Computed values

With DFT-r2SCAN, we obtain for C substituting for As in K4Cu2AsSb (space group Amm2) (1 in 4) a lattice parameter a of 6.235 angstrom, a cell length b of 10.20 angstrom, a lattice parameter c of 7.461 angstrom, an avg. dopant–NN distance (2 neighbors) of 1.865 angstrom and a relative change in mean atomic volume of -1.797 %.
Calculations on a vanadium atom occupying a Cu lattice site (site 1 of 3) in Cu$_2$C$_3$S$_3$ (space group P-1) (substituted fraction x = 1/8) with DFT-r2SCAN yield a lattice parameter a of 3.805 angstrom, a cell length b of 8.102 angstrom, a lattice parameter c of 8.095 angstrom, an avg. dopant–NN distance (4 neighbors) of 2.393 angstrom and a relative change in mean atomic volume of -3.923 %.
Calculations on a Ge atom occupying a Si lattice site in MgZnSiO$_4$ (space group C2/m) (substituted fraction x = 1/4) with DFT-r2SCAN yield a lattice parameter a of 10.35 angstrom, a cell length b of 5.960 angstrom, a lattice parameter c of 4.861 angstrom, an avg. dopant–NN distance (4 neighbors) of 1.766 angstrom and a relative change in mean atomic volume of 1.303 %.
Calculations on Sr$_{10}$Si$_{10}$O (space group C2/m) with DFT-r2SCAN yield a lattice parameter a of 18.52 angstrom, a cell length b of 12.87 angstrom and a lattice parameter c of 4.839 angstrom.